First-principles data

## GeSi4 [I-4m2], at 0.5 GPa
DD-PBE0 results
calculated bandgap energy: 0.90 eV
measured: Si0.8Ge0.2 (alloy, amorphous): optical gap = 1.62 eV (film, hydrogenated (a-Si1-xGex:H), glow discharge)

## As1 B3 P1 Sb1 [Imm2, No. 44]
r2SCAN meta-GGA results
CBM effective mass: 0.33 m0